Calculated properties

[r2SCAN+U (U by linear response)] olivine-type lithium cobalt arsenate, element: Co: DFT+U electronic band gap (r2SCAN functional, own Hubbard U, V omitted) = 4.06 eV